Computed values

At the r2SCAN+rVV10 level, the etch step *OH + *OH → *O + H2O(g) (H2O forming from OH and a neighbouring OH; once the site has reacted with 2 HBr) on pristine (0001) facet of α-Al2O3 (1.37 nm² surface cell) (remark: the initial surface may have a lower form) shows a zero-point correction to the activation barrier of -0.05 eV and a zero-point correction to the reaction energy (to the separated products) of -0.15 eV.
At the harmonic transition-state theory on optB88-vdW//rev-vdW-DF2 level, the reaction cod* + O* → cyclo[CCH2CH2CHCHCH2CH2CH]* + OH* on Ir(111) (cod: 1,5-cyclooctadiene) (remark: the same calculation in rev-vdW-DF2 missed its lab check on barriers) shows a log10 k_fwd (s⁻¹ per site, unit coverages) at 200 °C of 3.7, a log10 k_fwd (s⁻¹ per site, unit coverages) at 300 °C of 5.4, a log10 k_fwd (s⁻¹ per site, unit coverages) at 400 °C of 6.5 and a log10 of the reverse rate constant in s⁻¹ at 300 °C, per site at unit coverages of 4.3.
According to ωB97M-V//ωB97X-D3(BJ), the gas-phase dissociation PMe2(SMe) → PMe(SMe) + CH3 (remark: not checked against measurements) has a BDE(0 K) of 2.93 eV.
According to r2SCAN ΔSCF, amorphous GaZnO_x (Ga/Zn = 5/1) (undefected host, quenched structure no. 2) (remark: such values missed their lab check; a learned potential made the glass) has a change in the average O 1s − Ga 2p binding energy difference relative to crystalline β-Ga2O3 of -0.05 eV and a change in mean BE(O 1s) − mean BE(Zn 2p) vs. crystalline ZnO of 0.03 eV.
According to ωB97M-V/SMD//B3LYP-D4 with no outer waters, [SbF2(OH)3]²⁻ dissolved in water (roughly square pyramidal, singlet) has a lowest Wiberg index of any antimony–fluorine bond of 0.22, a max. WBI(Sb–F) of 0.24, a smallest Wiberg bond order among the Sb–OH bonds of 0.54 and a highest Wiberg bond index (WBI) between Sb and a hydroxide ligand of 0.63.
At the r2SCAN+rVV10 level, HBr-covered rutile TiO2(110) (1.7 HBr/nm², initially bare) (1.15 nm² surface cell) (remark: sensitive to the slab's thickness) shows a ⟨q_Bader⟩ before modification, surface O sites taking up 1 added H of -1.04 e, a mean atoms-in-molecules (AIM) Bader charge after the modification for surface O having 1 added H in its coordination shell of -1.23 e, a pre-modification average O–Ti back-bond distance (bonds that remain unbroken) at surface O sites that bind 1 added H of 1.817 angstrom and an average length of the unbroken O–Ti back bonds after surface modification, for surface O atoms with 1 added H attached of 1.994 angstrom.
At the PBEsol ΔSCF on r2SCAN+rVV10 geometries level, a surface Mo atom (bonded to 2 O and 10 Mo, and to Br of the adsorbate; 1.2 Å below the adsorbate-free surface's top heavy atom; one of 2 alike) beside intact adsorbed HfBr4 on Mo(110) slab with a p(2×1) array of O adatoms in threefold-coordinated hollows (½ monolayer) (adsorbate coverage of 0.89 per nm²) (remark: its lab check passed, but had no case like this; partly dissociated, with a bond stretched by over 18%) shows a Mo 3d5/2 core-electron binding energy (CEBE) from E_F on a scale anchored to one measured line of 228.23 eV and a XPS chemical shift of Mo 3d5/2 from the substrate component of 0.33 eV.
According to optB88-vdW//rev-vdW-DF2, the reaction Rh(Me-amd)(CO)2(g) → Rh(s) + 11/4 C(s) + CO2(g) + N2(g) + 9/4 CH4(g) (Me-amd: N,N'-dimethylacetamidinate) (remark: this method missed its lab check, putting depositions too far uphill) has a ΔE_rxn (electronic) of -2.78 eV, a Gibbs free energy of reaction at 200 °C and 1 bar partial pressure of each gas of -4.74 eV, a Gibbs free energy of reaction at 300 °C and 1 bar partial pressure of each gas of -5.10 eV and a Gibbs free energy of reaction at 400 °C and 1 bar partial pressure of each gas of -5.45 eV.